[RPBE on rescaled rev-vdW-DF2 geometries] stepped Rh(211) with one Rh atom at a depth of 2.2 Å replaced by F (remark: the same calculation in rev-vdW-DF2 missed its lab check on pure metals): F-for-Rh substitutional energy with μ(F) = E(HF, gas) − ½E(H2, gas) and μ(Rh) = E(solid Rh) per atom = 3.59 eV, segregation energy E_seg with respect to the same type of site at a depth of 4.5 Å (negative if this site is favoured) = -0.28 eV
[detailed balance with unit sticking on rev-vdW-DF2] cyclo[CH(CH2CH3)CH2CH2CH2CH2] adsorbed on Ru(10-11) (remark: this method missed its lab check on binding energies): log10 of the desorption rate constant in s⁻¹ at 200 °C = 6.9, log10 of the desorption rate constant in s⁻¹ at 300 °C = 8.6, log10 of the desorption rate constant in s⁻¹ at 400 °C = 9.7
[DD-RSH-CAM] wurtzite cadmium monosulfide (P6_3mc), point defect Ag_Cd (remark: this charge state isn't settled): Ag–S nearest-neighbour bond length for charge +2 = 2.38 Å, Ag dopant offset from the lattice site at q = +2 = 0.81 Å
[r2SCAN + Boltzmann transport] rhodium monosilicide (Pnma) (remark: this method missed its lab check): a-axis phonon-limited resistivity at 373 K = 314 μΩ cm, ρ_b(373 K), phonon-limited = 31.5 μΩ cm, phonon-limited electrical resistivity along c at 373 K = 85.0 μΩ cm, average electrical resistivity over crystal directions at 373 K, phonon scattering only = 64.3 μΩ cm
[B2GP-PLYP-D3(BJ)//ωB97X-D3(BJ)] gas-phase dissociative electron attachment e⁻ + Hf(NMe2)(OH)2 → Hf(OH)2 + NMe2⁻ (remark: not checked against measurements): 0 K thermochemical threshold energy = 3.38 eV
[transition-state theory on optB88-vdW//r2SCAN+rVV10] bare W(110) surface, reaction HfCp(OMe)3 → C8H13HfO3* + H* (by C-H scission; HfCp(OMe)3 = (cyclopentadienyl)trimethoxohafnium) at a full inhibitor layer of acetylacetone (enol) (bound by Hacac → C5H7O2* + ½ H2; 2.7 per nm²), less one molecule per cell,, 1.48 nm² cell, gas at 10 Pa (remark: not checked against measurements; from a constrained structure, not a true saddle; other bonds change too; with estimated vibrations): log k_b (base 10, backward reaction, s⁻¹) at 250 °C = -5.1
[r2SCAN+rVV10//rev-vdW-DF2] reaction Ti(CH3)* → Ti* + CH3* on Si-terminated TiSi(210) (axes b < c < a) (remark: this method puts whole depositions too far uphill): reaction energy at infinite separation of the adsorbed species = 0.70 eV
[DFT (PBEsol)] Sc-doped rutile TiO2 with 2 Sc replacing Ti and 1 O vacancy per 8 formula units, lowest arrangement found, (110) film at +2% biaxial strain, space group Cm, the ideal rutile cell's axes a ≤ b (remark: not checked against measurements; for one orientation of the dopants): lattice parameter a = 4.652 Å, lattice constant b = 4.664 Å, c lattice parameter = 3.106 Å, V/Z = 33.68 Å^3, greatest deviation of any interaxial angle from 90° = 1.8 deg